DFT results

PBEsol run on hafnium zirconium oxide (HfZrO4) (P2_1/m), (010)-oriented surface, slab thickness = 5.4 Å finished: average distance from each atom to its closest neighbor = 2.048 Å, slab thickness between the outermost nuclei = 4.615 Å, smallest interatomic separation = 1.955 Å
r2SCAN run on LaGeSi(100) surface (I-4m2), slab thickness = 6.4 Å (remark: doubtful: it includes the strain energy of another functional's geometry) finished: E_surf = 0.99 J m-2
revPBE+D3(BJ) run on beta-Ge3N4 (remark: doubtful: it includes the strain energy of another functional's geometry) finished: E_f = -0.03 eV atom⁻¹ [experiment: Ge3N4 (phase not stated): formation enthalpy -61.9 kJ/mol, or -0.0917 eV/atom (298 K)]
AM05 run on vanadium sulfide (V5S4) (I4/m), (110)-oriented surface, slab thickness = 12.5 Å finished: N(E) within ~0.2 eV of E_F = 0.877 states/eV per atom
LDA run on LaYScTl9 (P3m1) finished: calculated energy gap = 0.00 eV
PET-MAD-S 1.6 (machine-learned potential) run on NbTiCN (R3m) finished: E_f = -1.26 eV atom⁻¹
PBEsol run on Mo3WSeTe7 (P3m1), neutral Mo vacancy (site 1 of 3), 36-atom supercell finished: total spin magnetic moment of the cell = 0.000 μ_B, largest on-site spin moment = 0.000 μ_B
PBEsol run on AlGa3N2P2 (P3m1), neutral N vacancy (next to 4 Ga), 32-atom cell, chemical potentials of the pure elements finished: energy of formation = 1.95 eV